Simulation summary

| formula | space group | method | complexity factor of the holes by G0W0 | hole mass by G0W0, in the lightest direction [mₑ] | hole mass by G0W0, in the heaviest direction [mₑ] | assured complexity factor of the holes by G0W0 | assured density-of-states mass of the holes by G0W0 [mₑ] |
|---|---|---|---|---|---|---|---|
| AsIn2PSr | Pnma | G0W0 from r2SCAN | 2.1 | 0.07 | 0.61 | 2.1 | 0.27 |
| BeGa2S4 | I-4 | G0W0 from r2SCAN | 1.9 | 0.81 | 1.11 | 1.9 | 1.37 |
| Ga7AlSb4As4 | Pm | G0W0 from r2SCAN | 2.6 | 0.08 | 11.63 | 2.6 | 0.38 |
| spinel cadmium thioaluminate | Fd-3m | G0W0 from r2SCAN | 13.1 | 0.92 | 0.92 | 7.6 | 3.87 |
| Cd2HgS2Se | Cmc21 | G0W0 from r2SCAN | 1.0 | 0.87 | 1.21 | 1.0 | 1.03 |
| AlSbTeZn | R3m | G0W0 from r2SCAN | 1.1 | 0.29 | 0.81 | 1.1 | 0.39 |
| 8H-silicon carbide | - | G0W0 from r2SCAN | 1.8 | 1.10 | 1.42 | 1.8 | 1.76 |